| formula | symmetry | case | functional | ¹⁷O A-tensor eigenvalue of smallest magnitude [MHz] | ¹⁷O A-tensor eigenvalue of intermediate magnitude [MHz] | largest-magnitude principal value of the ¹⁷O hyperfine tensor [MHz] | core-polarization contribution to the ¹⁷O isotropic hyperfine coupling constant [MHz] |
|---|---|---|---|---|---|---|---|
| ordered Hf0.5Zr0.5O2 | #7 | Ga-for-Hf substitution paired with a N-for-O substitution, polar orthorhombic phase, Hf and Zr in alternate (001) planes, charge +1, spin 1/2, on the O site with 2 Hf and 1 Zr at a mean 2.11 Å, about C1 symmetry, nucleus: O with 1 N at 1.38 Å, 1 Hf at 2.14 Å and 1 Zr at 2.31 Å, 1.38 Å from the atom with the most spin | hybrid DFT (HSE06) | 11.0 | 14.5 | -56.2 | 16.6 |
| cassiterite (stannic oxide) | - | Au-for-Sn substitution, charge 0, spin 1/2, about C2h symmetry, nucleus: O with 2 Sn at 2.01 to 2.02 Å and 1 Au at 2.20 Å, 2.2 Å from the atom with the most spin, mean of 2 alike | hybrid DFT (HSE06) | -67.7 | -68.6 | -174 | 29.2 |